DFT results

With SOGGA, we obtain for a palladium-on-cobalt substitution in Nb$_3$Mo$_3$CoAl (No. 146) (1 in every 4 substituted) (remark: doubtful: it includes the strain energy of another functional's geometry) a substitution energy of -0.36 eV.